DD-PBE0 on HSE06 geometries run on diamond cubic Si (Fd-3m), Sn on Si's site next to interstitial Ni, charge +1, spin 1/2, about Cs symmetry, nucleus: Si with 1 Ni at 2.26 Å and 4 Si at 2.34 to 2.47 Å, 2.26 Å from the atom with the most spin (remark: sensitive to the k-mesh) finished: net spin on the atom (in its Voronoi cell) = 0.054 electrons
HSE06 run on hexagonal La2O3 (P-3m1), Al on La's site next to Y on La's site, charge -1, spin 1/2, about Cs symmetry, nucleus: La with 7 O at 2.41 to 2.94 Å, 3.64 Å from the atom with the most spin, mean of 2 alike finished: net spin on the atom (in its Voronoi cell) = 0.106 electrons, net s spin on the atom (in its PAW sphere) = 0.001 electrons, net p spin on the atom (in its PAW sphere) = 0.005 electrons, net d spin on the atom (in its PAW sphere) = 0.041 electrons, net f spin on the atom (in its PAW sphere) = 0.010 electrons
r2SCAN on HSE06 geometries run on wurtzite AlN, Ca–S defect pair (Ca_Al–S_N), charge +1, spin 1/2, about Cs symmetry, nucleus: Al with 4 N at 1.86 to 1.90 Å, 1.9 Å from the atom with the most spin, mean of 2 alike finished: net spin on the atom (in its Voronoi cell) = -0.006 electrons
r2SCAN on HSE06 geometries run on zircon-type HfSiO4, Si–vacancy defect pair (Si_Hf–V_O), charge -1, spin 1/2, about C1 symmetry, nucleus: Si with 3 O at 1.74 to 1.76 Å, part of the defect and with the most spin finished: net spin on the atom (in its Voronoi cell) = 0.633 electrons